Calculations on a near-interface Ge dangling bond with three O back-bonds at GeO2/Ge(001) (3.7 Å into the amorphous GeO2 from interface 2, total charge 0, reaction: Ge• + HCl → Ge-Cl + H) with r2SCAN+rVV10 (remark: one path at one site in one model; the released atom ends up bonded, not free; an end point may not be fully relaxed; not checked against measurements) yield a ΔE of reaction, isolated reactants to isolated products of 0.89 eV.
Calculations on the Σ29 (423)[11-2] symmetric tilt grain boundary in diamond-cubic Si with HSE06 (remark: not checked against measurements) yield an EGB of 0.775 J/m2.
Calculations on O2 (one molecule) on hexagonal bilayer SiO2 (free-standing, no defects) (at the TS for diffusion through the layer) with r2SCAN+rVV10 yield a guest harmonic frequency ω (highest mode, sheet held rigid) of 1618 1/cm, a guest harmonic frequency ω (mode 2 in descending order, sheet held rigid) of 220 1/cm, a 3rd highest harmonic wavenumber of the guest with the sheet frozen of 215 1/cm, a 4th highest harmonic vibrational frequency of the guest with the sheet fixed of 194 1/cm and a 5th highest harmonic vibrational frequency of the guest with the sheet fixed of 191 1/cm.
With HSE06-D3(BJ)//r2SCAN+rVV10, we obtain for the reaction BCl3(g) + H* → BCl2* + HCl(g) (exchange with a surface group; the two bonds swap partners) at a surface Ge atom next to Si on H-passivated Si(001)-(2×1) (in-plane supercell area 2.36 nm²) (remark: not checked against measurements) a precursor-state adsorption energy before reaction (negative = bound) of -0.35 eV, a reaction energy with both reactants and products at infinite separation of 0.39 eV, a reaction energy to the adsorbed product state, referenced to the separated reactants, before desorption of 0.19 eV and a desorption energy of the volatile product of 0.20 eV.
Calculations on the aqueous cleavage of the B-O bond of B(OH)F-OSi(OH)3 (a cluster model of borosilicate glass) by HF2⁻ (3 further explicit waters, etchant at 1 mol/L, associative path) with PBE0-D3(BJ)/SMD//B3LYP-D4 (remark: this method missed its lab check) yield an activation free energy at 25 °C (largest rise from the reactants or any earlier minimum) of 58.8 kJ mol⁻¹ and a log10 of the reaction rate per bond in 1/s from the Eyring equation at 25 °C with 1 M etchant of 2.5.
Calculations on the gas-phase dissociative ionization e⁻ + nPrSH → nPr + SH⁺ + 2 e⁻ (parent molecule: 1-propanethiol) with PBE0-D3(BJ)//ωB97X-D3(BJ) (remark: not checked against measurements) yield a thermodynamic threshold (T = 0 K) of 13.44 eV.
Calculations on interstitial copper (Cu_{i}) diffusion in ordered Hf0.5Zr0.5O2 (Pc) (an ordered alloy, path: the lowest for long-range travel along one line, charge +2) with r2SCAN (remark: a rival form or path lies close; the supercell may bias an open shell's anisotropy; not checked against measurements) yield a migration energy Em at ΔV/V0 = -1.5% (hydrostatic) of 1.976 eV, a migration energy Em at ΔV/V0 = +1.5% (hydrostatic) of 1.875 eV, a migration energy at -2% biaxial strain in the (001) plane of 2.025 eV, a migration energy at +2% biaxial strain in the (001) plane of 1.868 eV, an activation energy for migration with uniaxial stress along [100] giving -1% strain of 1.944 eV and an activation energy for migration with uniaxial stress along [100] giving +1% strain of 1.903 eV.
Calculations on a defect pair of a vacant oxygen site and a carbon dopant on an oxygen site in baddeleyite (ZrO2) (charge +1, spin 1/2, on the O site with 4 Zr at a mean 2.21 Å and the O site with 3 Zr at a mean 2.09 Å, about C1 symmetry, nucleus: C with 4 Zr at 2.14 to 2.39 Å, part of the defect and with the most spin) with DD-PBE0 on HSE06 geometries (remark: this charge is never the stable one) yield an isotropic ¹³C hyperfine coupling constant of 26.6 MHz, an anisotropic ¹³C HFC A_aniso (A∥ = A_iso + 2A_aniso) of 57.1 MHz and a spin density integrated over the atom's Voronoi cell of 0.684 electrons.
With transition-state theory on r2SCAN+rVV10, we obtain for the reaction Hf-O + HCl → Hf-Cl + H-O of one molecule with one Hf-O bond in non-crystalline HfSiO4 (attack at the Hf of one HfO7 unit, on a typical 2.16 Å bond whose leaving O is linked to 1 Si and 2 Hf at 91° and 137° to it) (remark: not checked against measurements; a learned potential made the glass; rough, as the saddle's unstable mode wasn't resolved; the attacked bond doesn't fully break; no tunnelling or back reaction) a log₁₀ A (pre-exponential factor A in s⁻¹, with zero-point correction, 25 °C) of 12.7, a log₁₀ A (pre-exponential factor A in s⁻¹, with zero-point correction, 400 °C) of 12.3 and a log₁₀ A (pre-exponential factor A in s⁻¹, with zero-point correction, 900 °C) of 12.2.
With HSE06, we obtain for a defect pair of a nitrogen dopant on an oxygen site and a nitrogen dopant on an oxygen site in monoclinic HfO2 (P21/c) (charge +3, spin 1/2, on the O site with 3 Hf at a mean 2.08 Å and the O site with 3 Hf at a mean 2.08 Å, about C1 symmetry, nucleus: Hf with 6 O at 2.03 to 2.23 Å and 1 N at 2.46 Å, 2.46 Å from the atom with the most spin) (remark: the isotropic part lacks core polarization) a Hf-177 isotropic HFCC of 20.5 MHz and a dipolar ¹⁷⁷Hf hyperfine coupling constant T (A∥ = a_iso + 2T) of 3.07 MHz.
Calculations on the gas-phase dissociative electron attachment e⁻ + HfCl3(OMe) → HfCl2(OMe)⁻ + Cl with CCSD(T)//ωB97X-D3(BJ) (remark: not checked against measurements) yield a thermodynamic threshold (T = 0 K) of 4.20 eV.
Calculations on one P atom on free-standing monolayer h-BN with a divacancy (in its as-landed position) with r2SCAN+rVV10 (remark: bonds of the sheet break open) yield a total magnetic moment μ_tot (spin contribution) of 1 μB.
Calculations on the HCOOH* fragmentation step giving HCO* + OH* on an Mo(321) slab with r2SCAN+rVV10//rev-vdW-DF2 (remark: not checked against measurements) yield a reaction energy E_rxn, non-interacting separate adsorbates of -1.98 eV.
Calculations on the isolated neutral Fe–Sr diatomic system (sign convention: + for a positive Sr end, state: lowest found) with scalar-relativistic r2SCAN yield a dipole moment at R = 0.6 Å of -1.12 D, a dipole moment at R = 0.7 Å of -1.37 D, a dipole moment at R = 0.8 Å of 1.77 D, a dipole moment at R = 0.9 Å of 0.33 D, a dipole moment at R = 1 Å of -0.35 D and a dipole moment at R = 1.1 Å of -0.39 D.
Calculations on NiTaB2 (Pnma) (r²SCAN geometry, b < a < c setting) with LAK yield a specific Sharvin conductance, (001) plane of 0.193 ×10¹⁵ S/m², a specific Sharvin conductance, (100) plane of 0.449 ×10¹⁵ S/m², a specific Sharvin conductance, (010) plane of 0.368 ×10¹⁵ S/m², a specific Sharvin conductance, (110) plane of 0.360 ×10¹⁵ S/m², a specific Sharvin conductance, (101) plane of 0.384 ×10¹⁵ S/m² and a specific Sharvin conductance, (011) plane of 0.351 ×10¹⁵ S/m².
With PBE0-D3(BJ)//ωB97X-D3(BJ), we obtain for the gas-phase dissociative electron attachment e⁻ + Si(OH)(OMe)3 → Si(OH)(OMe)2⁻ + OCH3 (remark: not checked against measurements) a thermodynamic threshold (T = 0 K) of 3.72 eV.
Calculations on an In atom (bonded to 5 O; 3.86 Å from the defect) at an O vacancy (charge +2; the missing O was bonded to 4 In; nearest metals In at 2.4 Å, In at 2.5 Å, In at 2.6 Å, In at 3.1 Å and In at 3.2 Å) in non-crystalline In-Ga oxide of metal composition In:Ga = 3:1 with r2SCAN (remark: not checked against measurements; a learned potential made the glass; includes a lasting rearrangement of the glass; without the cell's charged background, about 0.2 eV higher per unit of positive charge; with the core hole its sign may differ) yield an initial-state contribution to the In 1s binding energy shift from the average over In atoms in the defect-free film of -0.07 eV and an initial-state In 1s core-level shift (CLS) from the same atom's binding energy in the pristine structure of -0.25 eV.
Calculations on HMe-amd adsorbed on Al/Co-terminated CoAl(110) (HMe-amd: N,N'-dimethylacetamidine) with rev-vdW-DF2 yield an adsorption-induced change in zero-point energy of 0.07 eV, an adsorbate net charge from Bader charge analysis of -0.67 e, a work function change upon adsorption at one adsorbate per 0.91 nm² of -1.43 eV and a highest adsorbate normal-mode frequency (harmonic approximation) of 3283 1/cm.
With binary-encounter-Bethe (BEB) theory on Hartree-Fock orbitals with an ωB97M-V threshold, we obtain for gaseous Se(SH) (name: (sulfanyl)selenium) (remark: not checked against measurements) a peak value of the total electron ionisation cross-section Q_ion of 8.15 Å² and an electron energy at the peak of the ionisation cross section of 59 eV.
With transition-state theory on optB88-vdW//r2SCAN+rVV10, we obtain for the reaction MoCl5 → MoCl4* + Cl* at a full inhibitor layer of acetic acid (bound by AcOH → C2H3O2* + ½ H2; 7.2 per nm²) on bare Pt(111) (1.67 nm² cell, gas at 10 Pa) (remark: not checked against measurements; a surface atom is drawn up, over an unknown barrier; an inhibitor lifts off the surface, over an unknown barrier; an unconfirmed saddle; each molecule is taken to wait as the bound ion; includes a rearrangement of the surface; the inhibitors move aside, over an unknown barrier; with estimated vibrations) a lg(k_rev/s⁻¹), T = 400 °C of 5.8.
Calculations on regular network Al-O bond near the interface of a-In3GaZn2O8 with an a-Al2O3 overlayer (0.1 Å into the amorphous In3GaZn2O8 from interface 1, total charge 0, reaction: Al-O + H2 → Al-H + H-O) with HISS + transition-state theory with a kT/h prefactor (remark: one path at one site in one model; not checked against measurements) yield a base-10 logarithm of the zero-point-corrected forward rate in s⁻¹ at 125 °C of -17.6, a base-10 logarithm of the zero-point-corrected forward rate in s⁻¹ at 400 °C of -4.9, a decadic logarithm of the ZPVE-corrected rate constant of the reverse reaction in s⁻¹ at 125 °C of 0.7 and a decadic logarithm of the ZPVE-corrected rate constant of the reverse reaction in s⁻¹ at 400 °C of 5.9.
Calculations on wurtzite GaN doped with Mg on 12.5% of cation sites and charge-compensated by vacancies on 4.17% of the N sites (zero stress, one Ga42Mg6N46 special quasirandom structure (SQS), single-domain) with r2SCAN (remark: not checked against measurements) yield a piezoelectric constant e33 of 0.98 C m⁻², a piezoelectric constant e31 of -0.46 C m⁻², a piezoelectric constant e15 of -0.32 C m⁻² and a piezoelectric modulus e31,f of a laterally clamped film of -0.74 C m⁻².
With optB88-vdW//r2SCAN+rVV10, we obtain for WCl5 adsorbed on a full inhibitor layer of acetylacetone (enol) (bound by Hacac + OH* → C5H7O2* + H2O; 3.6 per nm²), less one molecule per cell, on amorphous Al2O3 with 7.2 OH per nm² (1.11 nm² cell) (remark: not checked against measurements; one patch of a glass that a learned potential made; the slab has a lower form) a ΔE_ads for the molecularly adsorbed state (negative = stable) of -1.28 eV.
Calculations on the aqueous conversion of [Zn(C7H6N2)(OH)(H2O)2]⁺ (tetrahedral, singlet, ligand bound by 1 ring N, protonated at ring N) to [Zn(C7H5N2)(H2O)5]⁺ (octahedral, singlet, ligand bound by 1 ring N) (balanced by liquid water; ligand, in any protonation state: benzimidazole) with LC-ωPBE-D3(BJ)/SMD//B3LYP-D4 with no outer waters (remark: not checked against measurements) yield a standard Gibbs energy change at 25 °C of 38.5 kJ mol⁻¹.